clean Ge(111)-2×2 with adatoms, reaction H2S(g) → SH* + H* (dissociative adsorption; SH goes to the Ge adatom and H to the Ge rest atom) at an adatom and the nearest rest atom (bare Ge and bare Ge), 1.66 nm² cell / r2SCAN+rVV10 / transition-state interatomic distance of the S–Ge bond made in the reaction 2.57 Å / transition-state interatomic distance of the H–Ge bond made in the reaction 1.91 Å / d(S–H) at the TS (bond cleaved) 1.59 Å / lower limit of the transition-state imaginary frequency 371 cm-1